Compound, Space group, Functional, Density [g/cm³], Energy above competing phases [meV/atom], Cohesive energy [eV/atom]
Bi2Nb3Te5, R3m, r2SCAN+rVV10, 8.96, 25, 4.21